Computed values

According to r²SCAN+rVV10, Sc4Cs2S5 (space group P-3m1) has a ρ_calc of 3.78 g/cm^3, an E_hull (compound itself excluded from the hull) of 81 meV atom⁻¹, an E_coh of 4.92 eV/atom and a total DOS at the Fermi energy of 0.44 per eV per atom.
At the r²SCAN level, Tl2Ir3Sc4 (space group I4/mmm) shows a ρ_calc of 11.04 g/cm^3, an E_hull (compound itself excluded from the hull) of 47 meV atom⁻¹, an E_coh of 5.41 eV/atom and a total DOS at the Fermi energy of 0.34 per eV per atom.
At the r²SCAN level, GaCu2 (space group R3m) shows a ρ_calc of 8.59 g/cm^3, an E_hull (compound itself excluded from the hull) of 19 meV atom⁻¹, an E_coh of 3.64 eV/atom and a total DOS at the Fermi energy of 0.17 per eV per atom.
At the GGA-PBEsol level, PtLaGe (space group I41md) shows a ρ_calc of 10.04 g/cm^3 and a total DOS at the Fermi energy of 0.61 per eV per atom.
According to r²SCAN+rVV10, HgAgHf4 (space group P4/mmm) has a ρ_calc of 13.67 g/cm^3, an E_hull (compound itself excluded from the hull) of 2 meV atom⁻¹, an E_coh of 5.26 eV/atom and a total DOS at the Fermi energy of 0.54 per eV per atom.
According to GGA-PBEsol, Cs3BiS4 (space group Pnma) has a ρ_calc of 4.42 g/cm^3 and an E_hull (compound itself excluded from the hull) of 39 meV atom⁻¹.
According to r²SCAN, TcAg18OI4F16 (space group P2/m) has a ρ_calc of 6.84 g/cm^3, an E_hull (compound itself excluded from the hull) of 87 meV atom⁻¹ and an E_coh of 3.01 eV/atom.
According to r²SCAN, Sc5AsS6 (space group P-1) has a ρ_calc of 3.19 g/cm^3 and an E_hull (compound itself excluded from the hull) of 33 meV atom⁻¹.
Experimentally, ScO(OH) (orthorhombic, Cmcm) has a density of 3020 kg/m³. According to r²SCAN+rVV10, ScO(OH) (space group R3m) (no spin) has a ρ_calc of 3.11 g/cm^3 and an E_coh of 5.88 eV/atom.
According to r²SCAN+rVV10, GaAlAs2 (space group Pna21) has a ρ_calc of 4.52 g/cm^3, an E_hull (compound itself excluded from the hull) of 13 meV atom⁻¹ and an E_coh of 3.74 eV/atom.
According to r²SCAN+rVV10, Mg4SbTe2I (space group I-42m) has a ρ_calc of 3.63 g/cm^3, an E_hull (compound itself excluded from the hull) of 78 meV atom⁻¹ and an E_coh of 2.89 eV/atom.
According to r²SCAN, HfNi (space group Pnma) has a ρ_calc of 12.32 g/cm^3, an E_hull (compound itself excluded from the hull) of 8 meV atom⁻¹, an E_coh of 6.00 eV/atom and a total DOS at the Fermi energy of 0.75 per eV per atom.
According to r²SCAN, ZnV (space group P4/nmm) has a ρ_calc of 6.88 g/cm^3, an E_hull (compound itself excluded from the hull) of 122 meV atom⁻¹, an E_coh of 3.02 eV/atom and a total DOS at the Fermi energy of 0.62 per eV per atom.
According to r²SCAN, Sn4AuIr3 (space group P63/mmc) has a ρ_calc of 12.82 g/cm^3, an E_coh of 4.97 eV/atom and a total DOS at the Fermi energy of 0.368 per eV per atom.
At the HSE level, Al7Ga8SbAs16 (space group I-42m) shows a ρ_calc of 4.55 g/cm^3.
At the r²SCAN level, Nb3Ta2BaRbO9 (space group P4mm) shows a ρ_calc of 7.89 g/cm^3, an E_hull (compound itself excluded from the hull) of 2 meV atom⁻¹, an E_coh of 6.70 eV/atom and a total DOS at the Fermi energy of 0.18 per eV per atom.
At the r²SCAN level, Y2Lu8LiNa4CsO18 (space group C2/m) shows a ρ_calc of 6.69 g/cm^3 and an E_coh of 6.20 eV/atom.
At the r²SCAN level, Ir3ZrHf2Li3Si3 (space group P3m1) shows a ρ_calc of 10.70 g/cm^3, an E_hull (compound itself excluded from the hull) of 4 meV atom⁻¹ and an E_coh of 5.75 eV/atom.
At the r²SCAN level, Pt8Ge5As3Se8 (space group P1) shows a ρ_calc of 10.20 g/cm^3, an E_hull (compound itself excluded from the hull) of 39 meV atom⁻¹, an E_coh of 4.44 eV/atom and a total DOS at the Fermi energy of 0.33 per eV per atom.
Experimentally, ScP (Fm-3m) has a density of 3.364 g/cm³ (X-ray) and a cohesive energy of 1062 kJ/mol (heats of formation). At the r²SCAN level, scandium monophosphide (ScP) (space group F-43m) shows a ρ_calc of 2.43 g/cm^3 and an E_coh of 4.86 eV/atom.
At the r²SCAN level, Nb26Ti2AlS48 (space group P-31m) shows a ρ_calc of 4.69 g/cm^3, an E_hull (compound itself excluded from the hull) of 0 meV atom⁻¹, an E_coh of 5.52 eV/atom and a total DOS at the Fermi energy of 0.42 per eV per atom.
At the r²SCAN+rVV10 level, Cu3P4S3I3 (space group Pnma) shows a ρ_calc of 3.94 g/cm^3, an E_hull (compound itself excluded from the hull) of 16 meV atom⁻¹ and an E_coh of 3.31 eV/atom.
At the r²SCAN+rVV10 level, Sn2RbCsI4Br2 (space group P21) shows a ρ_calc of 4.43 g/cm^3 and an E_hull (compound itself excluded from the hull) of 20 meV atom⁻¹.
According to r²SCAN, CuAgO2 (space group C2/m) has a ρ_calc of 7.03 g/cm^3, an E_hull (compound itself excluded from the hull) of 28 meV atom⁻¹, an E_coh of 3.59 eV/atom and a total DOS at the Fermi energy of 0.15 per eV per atom.
At the r²SCAN level, ZnMo2Ti2C3 (space group P63/mmc) shows a ρ_calc of 6.99 g/cm^3, an E_coh of 6.18 eV/atom and a total DOS at the Fermi energy of 0.295 per eV per atom.
According to r²SCAN, CdMg2As2 (space group P-4m2) (treated as non-magnetic) has a ρ_calc of 4.23 g/cm^3 and an E_coh of 2.61 eV/atom.
At the DFT-LDA level, Ga2Ni3Sb (space group P6/mmm) shows a ρ_calc of 8.53 g/cm^3, an E_hull (compound itself excluded from the hull) of 72 meV atom⁻¹ and a total DOS at the Fermi energy of 0.57 per eV per atom.
According to r²SCAN+rVV10, K27Li5Si32 (space group R3) (no spin) has a ρ_calc of 1.73 g/cm^3 and an E_coh of 3.09 eV/atom.
According to r²SCAN+rVV10, AlInN2 (space group Pmc21) has a ρ_calc of 5.55 g/cm^3, an E_hull (compound itself excluded from the hull) of 36 meV atom⁻¹ and an E_coh of 4.87 eV/atom.
At the r²SCAN+U level, Ba4Mn4CrO3(PO4)(P2O7)3 (space group P1) shows a ρ_calc of 4.18 g/cm^3 and an E_hull (compound itself excluded from the hull) of 25 meV atom⁻¹.
In experiments on InVO4 (phase not stated), the density is 4.61 g/cm³ (crystalline phase). At the r²SCAN+rVV10 level, indium orthovanadate-III shows a ρ_calc of 4.77 g/cm^3, an E_hull (compound itself excluded from the hull) of -57 meV atom⁻¹ and an E_coh of 5.48 eV/atom.
According to GGA-PBEsol, WNi12Sn2Te2 (space group Amm2) has a ρ_calc of 9.71 g/cm^3, an E_hull (compound itself excluded from the hull) of 22 meV atom⁻¹ and a total DOS at the Fermi energy of 0.71 per eV per atom.